Benchmark for Ba2SmCu3O6 (P4/mmm)

### Lattice constant a
| source | value | notes |
|---|---|---|
| measured | 3.884 Å | tetragonal, after reduction and catalytic use, oxygen content estimated from cell, X-ray diffraction |
| measured | 3.884 Å | tetragonal, oxygen-deficient |
| PBEsol | 3.838 Å | calculated |

### Lattice constant c
| source | value | notes |
|---|---|---|
| measured | 11.829 Å | tetragonal, after reduction and catalytic use, oxygen content estimated from cell, X-ray diffraction |
| measured | 11.822 Å | tetragonal, oxygen-deficient |
| PBEsol | 11.86 Å | calculated |